DFT results

With DFT-HSE06, we obtain for S-site In in free-standing 2H-MoS₂ single layer (remark: such sites, shapes and spins missed their lab check) a net spin moment (charge -1) of 2 μB, a distance from the In atom to its nearest neighbour, Mo (charge -1) of 3.32 Å and a Bader charge of the In atom (charge -1) of 0.50 e.
With DLPNO-CCSD(T)/CBS//B3LYP-D4 plus ωB97M-V/SMD solvation with no outer waters, we obtain for the displacement of H₂O from [Co(H₂O)₆]³⁺ by C₃H₄N₂ to form [Co(C₃H₄N₂)(H₂O)₅]³⁺ in aqueous solution (ligand, in any protonation state: pyrazole) (remark: the same calculation in ωB97M-V/SMD missed its lab check; the method's mean absolute error on like measurements is 9.5 log units) a log10 of the binding constant at 25 °C of 8.4.
With scalar-relativistic CCSD(T), we obtain for an isolated pair of neutral Mo and Cd atoms (lowest electronic state found, relative to the separate atoms) (remark: not checked against measurements) an interaction energy (0.4 Å apart) of 5557.5 eV, an interaction energy (0.45 Å apart) of 3953.0 eV, an interaction energy (0.5 Å apart) of 2912.0 eV, an interaction energy (0.6 Å apart) of 1675.2 eV, an interaction energy (0.7 Å apart) of 985.2 eV and an interaction energy (0.8 Å apart) of 577.3 eV.
Calculations on MoO2Cl2 adsorbed on a full inhibitor layer of trimethoxy(phenyl)silane (bound by SiPh(OMe)3 → SiC9H13O3* + ½ H2; 1.3 per nm²), less one molecule per cell, on clean molybdenum (110) surface (1.54 nm² supercell) with transition-state theory on r²SCAN+rVV10 (remark: not checked against measurements; with estimated vibrations) yield a Arrhenius activation energy of molecular desorption (400 °C) of 5.37 eV, a log10 of the prefactor of molecular desorption in s⁻¹ (400 °C) of 18.2, a log10 of the rate constant of molecular desorption in s⁻¹ (250 °C) of -33.6, a log10 of the rate constant of molecular desorption in s⁻¹ (400 °C) of -22.0 and a log10 of the rate constant of molecular desorption in s⁻¹ (550 °C) of -14.7.
With ωB97M-V//ωB97X-D3(BJ), we obtain for the gas-phase dissociative ionization e⁻ + SeH(NEtMe) → Se(NEtMe)⁺ + H + 2 e⁻ (remark: not checked against measurements) a thermochemical threshold energy at 0 K of 10.34 eV.
With CCSD(T)//PBE0-D3(BJ), we obtain for the gas-phase reaction Hf(NiPr2)(OMe)3 → HfH(OMe)3 + iPrN=CMe2 (remark: not checked against measurements; the saddle lies below the separated products) an activation enthalpy at 298 K (one step) of 166.8 kJ/mol.
Calculations on an In atom (neighbours O at 2.05, 2.11, 2.22, 2.25, 2.27 and 2.61 Å; nearest metal Zn at 3.04 Å; 2.66 Å from the defect) at interstitial H (charge +1; as a hydroxyl; nearest metals Ga at 2.4 Å, In at 2.5 Å, In at 2.7 Å, In at 2.9 Å and In at 3.0 Å) in a-InGaZnO₄ with r²SCAN ΔSCF (remark: not checked against measurements; a learned potential made the glass; without the cell's charged background, about 0.2 eV higher per unit of positive charge) yield a core-level In 3d binding-energy shift (relative to its element's mean in the defect-free film) of 0.25 eV.
Calculations on an O atom (bonded to 1 Ga and 3 Zn; 2.57 Å from the defect) at interstitial H (charge -1; as H on metal; nearest metals Zn at 1.7 Å, Ga at 1.7 Å, Zn at 2.3 Å, Zn at 2.7 Å and Ga at 3.1 Å) in amorphous In-Ga-Zn oxide (In:Ga:Zn = 4:1:1) with DFT-r2SCAN (remark: such values missed their lab check; a learned potential made the glass; usually not the lowest form at this charge) yield a quadrupole coupling C_Q of ¹⁷O of -1.55 MHz and a field-gradient asymmetry η of 0.62.